First-principles data

Within r2SCANh+SOC, Mg4Se3Te (Cm) (+1% uniaxial strain along [010], other dimensions held) is found to have a calculated band gap of 3.03 eV.
trigonal SrMg2AsBi (P3m1, trigonal) was studied in PBEsol, where its volume equals 27.9 Å³/atom.